r²SCAN predicts that a Zn atom (bonded to 4 O; 2.94 Å from the defect) at an O vacancy holding one H (charge +1; as H on metal; the missing O was bonded to 1 In, 1 Ga and 1 Zn; nearest metals Ga at 1.6 Å, Zn at 2.1 Å, In at 2.5 Å, Zn at 3.0 Å and In at 3.6 Å) in a-InGaZnO4 (low density, 5.24 g/cc) (remark: not checked against measurements; a learned potential made the glass; without the cell's charged background, about 0.2 eV higher per unit of positive charge; with the core hole its sign may differ) has a Zn 1s XPS binding energy shift (initial-state approximation) referenced to the mean of all Zn sites in the defect-free film of 0.38 eV and a Zn 1s BE shift (initial state only, same atom, defective minus pristine) of -0.02 eV.